Simulation summary

At the r2SCAN level, Sm4Be2Al2O11 in C2 shows an E_form of -3.45 eV/atom. According to r2SCAN, BiBO3 in P6_3 has an E_form of -1.95 eV/atom. At the optB86b-vdW level, ZrSe2 in Fd-3m shows an E_form of -1.36 eV/atom. According to r2SCAN, Ga3Rh4Nb in Pmmm has an E_form of -0.60 eV/atom. At the r2SCAN+rVV10 level, Cr2Ta2O11 in R-3m shows an E_form of -2.38 eV/atom. According to HSE06, LiGaAl2O2N2 in Pmc21 has an E_form of -1.92 eV/atom. According to r2SCAN, WBeSr2O6 in Fm-3m has an E_form of -2.84 eV/atom. At the r2SCAN+U level, FeCr2O4 in Cmcm shows an E_form of -2.05 eV/atom. In experiments on FeCr2O4 (chromite, Fd-3m), the formation enthalpy is -1444.7 kJ/mol (298 K). At the r2SCAN level, Mg15Te4Se11 in P-3m1 shows an E_form of -1.31 eV/atom. According to r2SCAN, Au3Mn2 in P4_132 has an E_form of -0.17 eV/atom. According to r2SCAN, Ir3TaLi in R-3m has an E_form of -0.48 eV/atom. At the r2SCAN+U level, Fe7CuSi4O16 in Pc shows an E_form of -2.13 eV/atom. At the HSE06 level, BiIn(BO3)2 in R-3 shows an E_form of -1.99 eV/atom. According to r2SCAN+rVV10, MoIn23Se30S6 in Cm has an E_form of -0.62 eV/atom. At the HSE06 level, La2NH3 in Pn-3m shows an E_form of -0.84 eV/atom. At the r2SCAN level, MoTa3 in Fm-3m shows an E_form of -0.07 eV/atom. At the r2SCAN level, HfSeS in P-3m1 shows an E_form of -1.67 eV/atom. According to r2SCAN, AlRe2Ge in P4mm has an E_form of -0.08 eV/atom. According to r2SCAN, GaLiO2 in Fd-3m has an E_form of -2.18 eV/atom. At the HSE06 level, WBa4O7 in C2/c shows an E_form of -2.69 eV/atom. At the r2SCAN level, AuHf2B3 in Cmcm shows an E_form of -0.89 eV/atom. According to r2SCAN, ZnCo3Ge4 in R-3m has an E_form of 0.00 eV/atom. According to r2SCAN+U, VTaSr2O6 in I4/m has an E_form of -3.25 eV/atom. At the r2SCAN+rVV10 level, NbSe2 in Pm shows an E_form of -0.89 eV/atom.